DFT results

| Compound | Case | Method | Remark | Bare-substrate work function [eV] |
|---|---|---|---|---|
| bare θ-TaN(0001), ending in Ta | ordered monolayer of the carboxylic acid C11H5F17O2 (R-COOH → RCOO* + ½ H2, R = 1H,1H,2H,2H-perfluorodecyl), 2.69 molecules per nm², 1 per cell | BEEF-vdW on rev-vdW-DF2 geometries | not checked against measurements | 5.25 |
| bare Au(111) | ordered monolayer of the sulfonic acid C12H26O3S (R-SO3H → RSO3* + ½ H2, R = dodecyl), 3.92 molecules per nm², 2 per cell | optB88-vdW on rev-vdW-DF2 geometries | not checked against measurements; noisy by about 0.05 eV; without the herringbone reconstruction | 5.51 |
| uncoated RuAl(110) substrate | ordered monolayer of the amine C18H39N (R-NH2 → RNH2*, R = octadecyl), 3.99 × 10¹⁴ molecules/cm², 1 per cell | optB88-vdW on rev-vdW-DF2 geometries | not checked against measurements; r2SCAN+rVV10's magnetism here may be an artefact; noisy by about 0.05 eV | 4.92 |
| pristine Cu(110) | ordered monolayer of the amine C10H6F17N (R-NH2 → RNH2*, R = 1H,1H,2H,2H-perfluorodecyl), 3.19 × 10¹⁴ molecules/cm², 2 per cell | r2SCAN+rVV10 on rev-vdW-DF2 geometries | not checked against measurements | 4.56 |
| pristine Ir(111) | ordered monolayer of the carboxylic acid C11H5F17O2 (R-COOH → RCOO* + ½ H2, R = 1H,1H,2H,2H-perfluorodecyl), 2.24 × 10¹⁴ molecules/cm², 1 per cell | r2SCAN+rVV10 on rev-vdW-DF2 geometries | not checked against measurements | 5.64 |
| pristine Al(111) | ordered monolayer of the thiol C6H5F9S (R-SH → RS* + ½ H2, R = 1H,1H,2H,2H-perfluorohexyl), 2.42 × 10¹⁴ molecules/cm², 1 per cell | r2SCAN+rVV10 on rev-vdW-DF2 geometries | not checked against measurements | 4.16 |
| uncoated TiN(100) substrate | ordered monolayer of the thiol C11H25NS (R-SH → RS* + ½ H2, R = 11-aminoundecyl), 3.2 × 10¹⁴ molecules/cm², 2 per cell | optB88-vdW on rev-vdW-DF2 geometries | not checked against measurements; noisy by about 0.05 eV | 3.19 |
| pristine Ti(0001) | ordered monolayer of the thiol C6H6S (R-SH → RS* + ½ H2, R = phenyl), 4.49 × 10¹⁴ molecules/cm², 2 per cell | BEEF-vdW on rev-vdW-DF2 geometries | not checked against measurements; r2SCAN+rVV10's magnetism here may be an artefact | 4.53 |
| uncoated RuO2(110) substrate | ordered monolayer of the alcohol C12H26O (R-OH → RO* + H*, R = dodecyl, H* on a surface anion), 3.4 × 10¹⁴ molecules/cm², 2 per cell | BEEF-vdW on rev-vdW-DF2 geometries | not checked against measurements; r2SCAN+rVV10's magnetism here may be an artefact | 5.79 |
| uncoated beta-Mo2N(001) | ordered monolayer of the carboxylic acid C9H18O2 (R-COOH → RCOO* + ½ H2, R = octyl), 3.69 × 10¹⁴ molecules/cm², 2 per cell | rev-vdW-DF2 | not checked against measurements; r2SCAN+rVV10's magnetism here may be an artefact | 4.13 |
| pristine Ta(110) | ordered monolayer of the carboxylic acid C12H24O3 (R-COOH → RCOO* + ½ H2, R = 11-hydroxyundecyl), 5.21 × 10¹⁴ molecules/cm², 2 per cell | r2SCAN+rVV10 on rev-vdW-DF2 geometries | not checked against measurements | 5.00 |
| bare NiAl(110) | ordered monolayer of the phosphonic acid C12H27O3P (R-PO(OH)2 → RPO3H* + ½ H2, R = dodecyl), 3.46 molecules per nm², 2 per cell | optB88-vdW on rev-vdW-DF2 geometries | not checked against measurements; noisy by about 0.05 eV | 4.90 |